First-principles data

With HSE06, we obtain for Mg2Zn3S4Se (Cm, monoclinic) an a of 20.51 Å, a b of 3.941 Å and a cell parameter along the c axis of 5.571 Å.
Calculations on a (11-20) slab of HfPd2P2 (P-3m1, trigonal) (d_slab = 7.8 Å) with r2SCAN-L yield an average DOS within approximately ±0.2 eV of the Fermi level of 0.570 states/eV per atom.
Calculations on Cs2CaClI3 (Immm, orthorhombic) with HISS yield a computed Eg of 5.47 eV.
With PBEsol, we obtain for a (1 0 0) slab of TlInSe (C2/m, monoclinic) (d_slab = 16.2 Å) a surface energy per unit area of 0.27 J/m^2.
With HSE06, we obtain for Zr_Nb in Nb3S4 (P6_3/m, hexagonal) (1 of 12 replaced) an average DOS within approximately ±0.4 eV of the Fermi level of 0.210 states/eV per atom.
With PBEsol, we obtain for HfTiBi (Pnma, orthorhombic) a mean atomic volume of 20.8 Å³ per atom.
With HSE06, we obtain for V_O^0 (site 3 of 6) in RbAuI4O12 (P1, triclinic) (supercell size: 36 atoms, reference: pure elements) a formation energy of 1.42 eV.
With r2SCAN, we obtain for In_Al in Ag4Zn2Al (Cmmm, orthorhombic) (1 of 4 replaced) a substitution energy of 0.25 eV.
Calculations on a (1 0 0) slab of CsTaSBr4 (C2, monoclinic) (d_slab = 16.9 Å) with PBEsol yield a valence band maximum below the vacuum level of 6.55 eV.
Calculations on P substituting for S (next to 3 W) in W3VS6Se2 (Imm2) (1 in 12) with r2SCAN (remark: doubtful: it includes the strain energy of another functional's geometry) yield a substitution energy of 1.94 eV.
With PBEsol, we obtain for Sn_As in In2GaP2As (P-3m1, trigonal) (1 of 4 replaced) an average DOS within approximately ±0.4 eV of the Fermi level of 0.412 states/eV per atom.
With HSE06, we obtain for Ru_Fe in Be4FeSi (F-43m, cubic) (1 of 8 replaced) a substitution energy of -2.42 eV.
Calculations on AuCu4Ag2In2 (C2/m, monoclinic) with HSE06 yield an average DOS within approximately ±0.4 eV of the Fermi level of 0.228 states/eV per atom.
Calculations on TlIn3Cu2Cl4Br4 (Amm2, orthorhombic) with PET-OMAD-S (machine-learned potential) yield a Voigt–Reuss–Hill shear modulus of 10.85 GPa, a Hill-averaged Young's modulus of 29.32 GPa, a maximum zone-centre phonon frequency ω_max of the modelled cell of 278.7 cm⁻¹, a ν (Hill average) of 0.352, an isotropic aggregate VP of 2.970 km/s and a polycrystalline shear wave velocity of 1.421 km/s.
With r2SCAN, we obtain for O_N (site 1 of 3) in YSc4N5 (R-3m, rhombohedral) (1 of 15 replaced) a computed largest gap near EF of 0.511 eV and a computed gap between the highest occupied and lowest unoccupied levels of 0.000 eV.
Calculations on ordered Sn0.625Ge0.375P (Cm, monoclinic) with rev-vdW-DF2 yield a mean atomic volume of 24.9 Å³ per atom.
With r2SCAN, we obtain for a (0 1 0) slab of AgInTiS3 (Cmcm, orthorhombic) (d_slab = 22.7 Å) a nearest-neighbor distance averaged over all atoms of 2.457 Å, a slab thickness d between the centres of the outermost atoms of 20.73 Å and a separation of the closest pair of atoms of 2.315 Å.
With PBEsol, we obtain for Ca_Ba in C14 Laves phase BaMg2 (1 of 12 replaced) an average DOS within approximately ±0.4 eV of the Fermi level of 0.829 states/eV per atom.
With HISS, we obtain for F_i^0 in SnTe (P-3m1, trigonal) (simulation box of 36 atoms) an average DOS within approximately ±0.4 eV of the Fermi level of 0.131 states/eV per atom.
Calculations on K4NaLiP2 (C2/m, monoclinic) with PET-OMat-S+D3(BJ) (machine-learned potential) yield a formation enthalpy of -0.35 eV/atom.
With r2SCAN, we obtain for the (110) surface of Ni2PtF8 (C2/m) (10.8 Å film) (remark: not the ground state) a valence band maximum below the vacuum level of 6.78 eV.
Calculations on P_C (site 3 of 8) in Ti3Si5C8 (Pm, monoclinic) (1 of 16 replaced) with revPBE0 yield a total spin moment per cell of 1 Bohr magnetons and a maximum site-projected spin moment of 0.273 Bohr magnetons.
Calculations on Cd substituting for Cu (site 1 of 2) in Ti2IrNiCu2Al2 (P-4m2) (1 in 8) with r2SCAN yield an average DOS within approximately ±0.4 eV of the Fermi level of 0.518 states/eV per atom.
With r2SCAN, we obtain for S substituting for P (next to 1 P and 3 Pd) in Pd3AuP8 (R-3) (12.5% S) an average DOS within approximately ±0.4 eV of the Fermi level of 0.391 states/eV per atom.
Calculations on a thin (100)-oriented layer of Mg3Hf2TiN6 (approximately 13 Å thick, indexed in the ordered unit cell, with Ca on the outermost Mg sites) with HISS yield a valence band maximum below the vacuum level of 3.52 eV.
Calculations on a freestanding sheet of Hf2TiS5Se (Cm, monoclinic) (1 ML) with HSE06+D3 yield an energy of cleavage of 0.25 J/m^2.
With HSEsol, we obtain for V_C^0 (next to 2 Nb, 1 Ti and 3 W) in TiNb2WC2 (Pm, monoclinic) (simulation box of 24 atoms) an average DOS within approximately ±0.4 eV of the Fermi level of 0.423 states/eV per atom.
Calculations on LaPt3Sb (I4mm, tetragonal) with HSE06 yield a computed Eg of 0.00 eV.
With PET-OMat-S (machine-learned potential), we obtain for W2Cr2CN3 (P-6m2, hexagonal) a C44 of 146.2 GPa and a ν (Hill average) of 0.262.
Calculations on Ta2WCo9 (P-3m1, trigonal) with PBEsol yield a computed Eg of 0.00 eV.
Calculations on Cr substituting for Mn in Mn2Fe4PdNi5 (P2/m) (1 in 4) with r2SCAN (remark: doubtful) yield an average DOS within approximately ±0.4 eV of the Fermi level of 0.636 states/eV per atom, a spin polarization P close to the Fermi level of -50.94 %, a total spin moment per cell of 39.09 Bohr magnetons and a maximum site-projected spin moment of 3.776 Bohr magnetons.
With PBEsol, we obtain for CoSi4 (I4/mmm, tetragonal) an average DOS within approximately ±0.4 eV of the Fermi level of 0.276 states/eV per atom.